Mg3Hf in Pm-3m, no spin / r2SCAN+rVV10 / formation energy per atom 0.2 eV atom⁻¹
B2 Fe3 V14 in Cmmm / DFT (r2SCAN) / formation energy per atom -0.2 eV atom⁻¹